Computed values

- CoNi3Cu2Sn2 (Fmmm, No. 69): PBEsol density of states within about 0.4 eV of the Fermi energy 0.531 states/eV per atom, VRH shear modulus G 75.82 GPa, Hill-averaged Young's modulus 199.1 GPa, maximum zone-centre vibrational frequency of the computational cell 270.0 1/cm, energy of mixing ΔE_mix (reference states: Ni2CuSn and Co2CuSn, both in space group P4/mmm) -14.02 meV atom⁻¹, Poisson's ratio νH in the Hill approximation 0.313
- BaCaMg2Au4Sn2 (C222): HSE12s density of states within about 0.4 eV of the Fermi energy 0.433 states/eV per atom
- Cd6SSeTe4 (P3m1, No. 156): HLE17 density of states within about 0.4 eV of the Fermi energy 0.287 states/eV per atom
- LuZr3Al8 (P3m1, No. 156): HSE06 density of states within about 0.4 eV of the Fermi energy 0.312 states/eV per atom